Within HSEsol, an Er atom occupying an Al lattice site (Er(Al)) (site 1 of 2) in monoclinic In3Ga3Al2As8 (space group Cm) (1/6 substitution) is found to have a calculated max. energy gap near EF of 0.592 eV, a calculated electronic gap between occupied and empty levels of 0.592 eV, a net spin magnetic moment per cell of 3 μB and a largest single-site spin moment (m_max) of 2.976 μB. The (100) surface of BaCrS2 (space group P4/nmm) (11.4 Å film) was studied in GGA-PBEsol, where its magnetic moment equals 1.0 μB/atom. The (100) surface of Rh4Zn3Sb (space group I4/mmm) (8.6 Å film) was studied in PET-OMAD-S (machine-learned potential), where its surface energy γ equals 1.5 J m-2. Within HSE, a Si atom occupying a Ge lattice site (Si(Ge)) in scheelite zirconium orthogermanate (dopant: Si, 25%) is found to have a calculated max. energy gap near EF of 5.793 eV and a calculated electronic gap between occupied and empty levels of 5.793 eV. A Mn atom occupying a Ni lattice site (Mn(Ni)) in cubic MgNi2 (space group Fd-3m) (1/16 substitution) was studied in PBEsol+DMFT, where its long-time d-shell moment in the paramagnet (maximum over sites) equals 3.022 μB and its max. d-shell μ_inst equals 3.279 μB. A Ga atom occupying a B lattice site (Ga(B)) (site 1 of 3) in tetragonal yttrium tetraboride (space group P4/mbm) (1/32 substitution) was studied in DFT-LDA, where its density of states N(E) averaged over approximately EF ± 0.4 eV equals 0.128 states/eV per atom. Within PBEsol+SOC, monoclinic YbFeGe (010) (space group C2/m) (d_slab = 4.1 Å) is found to have a surface energy γ of 1.4 J m-2. A Cu atom occupying an Ir lattice site (Cu(Ir)) in tetragonal IrNi2Ge (space group P4/mmm) (1/8 substitution) was studied in HISS, where its density of states N(E) averaged over approximately EF ± 0.4 eV equals 0.363 states/eV per atom.